Calculated properties

Formula & Space group & Case & Functional & Remark & Result \\
\hline
bare ZrN(100) & - & ordered monolayer of the phosphonic acid C6H7O3P (R-PO(OH)2 → RPO3H* + ½ H2, R = phenyl), 4.77 molecules per nm², 2 per cell & rev-vdW-DF2 & this kind of calculation missed its lab check; such tilts were far too large & mean polar angle of the tail axes w.r.t. the surface normal 28 deg \\
bulk GaF3 & R-3c & etch reaction GaF3(s) + 3 NH3(g) → Ga(NH2)3(g) + 3 HF(g) & RPBE//r2SCAN+rVV10 & only r2SCAN+rVV10 has a lab check's verdict & overall ΔE per removed atom 2.64 eV \\
3C-SiC & - & Mn interstitial defect, defects of charge +1 at 1×10²⁰ cm⁻³, 300 K, single-mode relaxation time approximation, no scattering by free electrons or holes & r2SCAN + T-matrix and Boltzmann transport & this method missed its lab check on dopants that give free carriers; the defect's scattering is probably a little low; may not be converged in the phonon mesh & frequency below which phonons carry 50% of the heat 3.0 THz; MFP at the 50% point of the phonon thermal conductivity accumulation function 900 nm \\
Mo & Im-3m & Mn-C pair (Mn on Mo's site and interstitial C), 108-site supercell, 2.13 Å apart, sharing 4 host neighbours, C beside 5 Mo & PBEsol on rescaled r2SCAN geometries & not checked against measurements; the functionals find different magnetic states; the interaction reaches far, so further shells and periodic images may matter & binding energy (positive for attraction) 0.043 eV \\
α-cristobalite SiO2(101) with 4.9 single silanols per nm² & - & band of the O-H stretch of weakly hydrogen-bonded OH bonded to Si (the lower in wavenumber of 2 such; 4 modes per cell), 1.6 nm² cell & rev-vdW-DF2 & such values missed their lab check in r2SCAN+rVV10 & intensity-weighted mean harmonic frequency 3538 cm^-1 \\
gaseous SeMe(OtBu) & - & name: (tert-butoxo)(methyl)selenium & G0W0@ωB97X-D3(BJ)//ωB97X-D3(BJ) & not checked against measurements & E$_B$ of occupied level 13 (numbered from the HOMO, degenerate levels grouped) 20.5 eV; E$_B$ of occupied level 14 (numbered from the HOMO, degenerate levels grouped) 22.5 eV; E$_B$ of occupied level 15 (numbered from the HOMO, degenerate levels grouped) 23.7 eV; E$_B$ of occupied level 16 (numbered from the HOMO, degenerate levels grouped) 25.2 eV; E$_B$ of occupied level 17 (numbered from the HOMO, degenerate levels grouped) 30.7 eV \\
free-standing (011) slab of monoclinic (P21/c) Hf$_{0.5}$Zr$_{0.5}$O$_2$ with 8 cation layers & - & alternating Hf/Zr layers, coverage of 1 HF per 38 Å² surface cell on each side & PBEsol on r2SCAN+rVV10 geometries & not checked against measurements; sensitive to the arrangement of H & magnitude of the vacuum-level step across the film 0.05 eV \\
amorphous In-Ga-O with In:Ga = 1:5 & - & H atom (of a hydroxyl; nearest O at 1.027 and 1.52 Å; its O has Ga at 1.84 Å (which has 4 O), Ga at 1.89 Å (5 O)) at interstitial H (charge +1; as a hydroxyl; nearest metals Ga at 2.3 Å, Ga at 2.5 Å, In at 2.8 Å, Ga at 2.8 Å and In at 3.3 Å) & HSE06 on r2SCAN geometries & such values missed their lab check, which had only other elements; a learned potential made the glass; includes a lasting rearrangement of the glass & NQCC C_Q for ²H 0.139 MHz; EFG asymmetry parameter η 0.20 \\